Calculated properties

Crystal, Symmetry, Method, Total magnetic moment per atom [μB per atom]
Zr2Y6NaN9, "P-6m2, no. 187", r2SCAN, 0.0